| Formula | Symmetry | System | experimental value | Functional | Result |
|---|---|---|---|---|---|
| Bi1 N2 Th2 | I4/mmm | at 4 GPa | Bi1 N2 Th2 ((Na,Bi)2O2Cl type, I4/mmm) at ambient pressure: a = 4.075, c = 13.62 Å; Bi1 N2 Th2 ((Na0.25Bi0.75)2O2Cl type, I4/mmm) at ambient pressure: density = 10.3 g/cm³ (X-ray density) | r²SCAN | lattice constant a 4.025 Å; lattice constant c 13.75 Å; density 10.45 g/cm³; mean distance to the nearest neighbour 2.585 Å; shortest distance from Bi to its first shell of neighbours 3.650 Å; longest distance from Bi to its first shell of neighbours 4.025 Å |
| B2 Dy3 Ni13 | P6/mmm | - | a = 4.922 Å (298 K) | PBE | lattice constant a 4.930 Å; lattice constant c 10.88 Å |